Computed values

crystal & space group & theory & formation energy from the elements [eV/atom] \\
\hline
hafnium disulfide & R-3m & r2SCAN+D4 & -1.81 \\